Calculated properties

r²SCAN+U predicts that thallium jarosite (Fe$_{3}$H$_{6}$O$_{14}$S$_{2}$Tl) has a theoretical band gap of 1.99 eV.
HSE06 hybrid DFT predicts that CdF$_{8}$K$_{6}$ (Fm-3m) has a theoretical band gap of 6.82 eV.
r2SCAN meta-GGA predicts that Cl$_{4}$MgNa$_{2}$(111) (Pbam) has an ionization potential of 7.18 eV.
r2SCAN meta-GGA predicts that O$_{6}$SrW$_{2}$(001) (C2/m) has a surface energy of 0.93 J/m².